Computed values

Within DFT (r2SCAN), RaCeN₂ [P6₃/mmc, hexagonal] is found to have an energy above the hull (EAH) of 0.0 meV atom⁻¹, a cohesive energy (E_coh) of 4.88 eV per atom, a mass per unit volume of 8.49 g/cm³ and an E_form (SOC) of -1.133 eV per atom.

Within r2SCAN+rVV10, LiTlPbCl₄ [P2₁/m, monoclinic] is found to have a theoretical lowest direct bandgap of 4.00 eV and a theoretical E_gap with SO coupling of 3.35 eV.

Within DFT (r2SCAN), Eu₂O₂Te [I4/mmm, tetragonal] is found to have a rigidity modulus of 22.8 GPa, a modulus of elasticity in tension of 60.0 GPa, a Poisson's ratio (μ) of 0.32, a mass per unit volume of 7.27 g/cm³, a bulk modulus of 51.0 GPa and a universal elastic anisotropy index of 1.8.

Within DFT (r2SCAN), LaGeSi [Imma, orthorhombic] is found to have an average Bader charge of La of 1.45 e, an average Bader charge of Ge of -0.80 e and an average Bader charge of Si of -0.66 e.